First-principles data

| Formula | Symmetry | System | Theory | Result |
|---|---|---|---|---|
| V-Co compound V₂Co₃ | I4/mmm | pressure: 8 GPa | r²SCAN+rVV10 | density of states within about 0.2 eV of the Fermi energy 0.783 states/eV per atom; spin polarisation in the vicinity of the Fermi level -11.74 %; maximum site-projected spin moment 1.592 Bohr magnetons |
| Ta-V-Mo-Cu compound TaVMoCu | F4̄3m | - | r2SCAN meta-GGA | crystal density 10.90 g/cm^3; mean distance to the closest neighbouring atom 2.685 Å; a 6.201 Å; Cu-site bond length averaged over the 8 nearest neighbours 2.685 Å |
| K₄H₂ClBr | P2/m | pressure: 2 GPa | r²SCAN+D3(BJ) | V/N 24.9 Å3/atom |
| Al2S3 | Cc | - | WC | V/N 21.2 Å3/atom |
| hexagonal titanium diboride | - | +1.2% (101̄0) biaxial strain | PET-MAD-S 1.6 (machine-learned potential) | lowest zone-center optical phonon frequency (negative if imaginary) 471.1 1/cm |
| Sr₄PbTe₅ (strontium lead telluride) | I4/m | - | DFT-LDA | V/N 34.4 Å3/atom |
| Sn2AsTe | R-3m | - | SevenNet-0 (machine-learned potential) | polycrystalline shear modulus in the Voigt-Reuss-Hill approximation 22.94 GPa; Young's modulus (Voigt–Reuss–Hill average) 57.42 GPa; C11 67.57 GPa; C12 15.00 GPa; C13 30.18 GPa; C33 62.26 GPa |
| ordered Cd₀.₆Hg₀.₄S | R3m | -3% [0001] uniaxial strain | HSE06 hybrid DFT | V/N 25.4 Å3/atom |
| ordered Cd₀.₅Hg₀.₅S₀.₂₅Se₀.₂₅Te₀.₅ | Amm2 | - | Stillinger-Weber (force field) | V/N 29.9 Å3/atom |
| Sr-Al compound SrAl | Cmcm | - | r2SCAN meta-GGA | λe-ph 0.311; average distance an electron travels between collisions at 300 K 5.840 nm |
| Nb4AuSiC2 | P-6m2 | - | PET-MAD-S 1.6 (machine-learned potential) | polycrystalline shear modulus in the Voigt-Reuss-Hill approximation 73.70 GPa; Young's modulus (Voigt–Reuss–Hill average) 196.2 GPa; C11 270.7 GPa; C12 111.1 GPa; C13 180.1 GPa; C33 286.9 GPa |
| CsAg2ScP2O8 | P-3m1 | - | SevenNet-l3i5 (machine-learned potential) | incompressibility 72 GPa |
| Sc₄P₃Se | Pm3̄m | - | optB88-vdW | V/N 19.1 Å3/atom |
| Y₂AgO₂ (yttrium silver oxide) | Fmmm | - | MACE-MPA-0 (machine-learned potential) | V/N 18.7 Å3/atom |
| Ca₂ScNbO₆ (calcium scandium niobium oxide) | R3̄ | - | r2SCAN meta-GGA | lowest zone-center optical phonon frequency (negative if imaginary) -97.74 1/cm |
| NiRh2 | Immm | - | MACE-MPA-0 (machine-learned potential) | E_f 0.03 eV per atom |